| compound | space group | system | functional | remark | E_f [eV per atom] | observed |
|---|---|---|---|---|---|---|
| Cs2Zn2AsP | P-6m2 | - | PBEsol | - | -0.41 | - |
| hafnium carbide Hf2C | Pnma | - | r2SCAN | - | -0.78 | - |
| scandium manganese cadmium carbide Sc2MnCdC | P4/mmm | - | r2SCAN | not the ground state; doubtful | -0.37 | - |
| MgMnRhPt intermetallic | F-43m | - | HSE06 | - | -0.78 | - |
| HfFe4Co | F-43m | - | optB88-vdW | doubtful: it includes the strain energy of another functional's geometry | -0.12 | - |
| Fe3Co | P2/m | - | PET-OMat-S (machine-learned potential) | - | -0.02 | - |
| Ta2Pt2AlIn intermetallic | P-4m2 | - | r2SCAN+rVV10 | - | -0.61 | - |
| cesium lithium selenide CsLiSe | Cmcm | - | r2SCAN | - | -1.22 | - |
| indium hafnium nitride In2Hf3N4 | P-3m1 | - | PET-OMat-S (machine-learned potential) | - | -0.54 | - |
| rock-salt mercury(II) selenide | - | rock-salt (B1) input geometry | MS2 | - | -0.10 | HgSe (sphalerite, F-43m): formation enthalpy -58.6 kJ/mol, or -0.304 eV/atom |
| Sr2AuSn intermetallic | Amm2 | - | r2SCAN+SOC | - | -0.73 | - |
| Y3ScGa4 | Im-3m | - | r2SCAN-L | doubtful: it includes the strain energy of another functional's geometry | -0.58 | - |
| Sn4GeSi7 | P3m1 | - | optPBE-vdW | doubtful: it includes the strain energy of another functional's geometry | 0.19 | - |
| gallium aluminum arsenide GaAlAs2 | Cm | - | MACE-MPA-0 (machine-learned potential) | - | -0.42 | - |
| tin telluride Sn3Te4 | P2_1/c | - | LDA | doubtful: it includes the strain energy of another functional's geometry | -0.14 | - |
| BScN2 | P-3m1 | - | r2SCAN+rVV10 | - | -0.96 | - |